First-principles data

Ru2Fe3Mn3Zr2Sc2 (P-6m2), (0001)-oriented surface by r²SCAN => specific surface energy 2.41 J/m2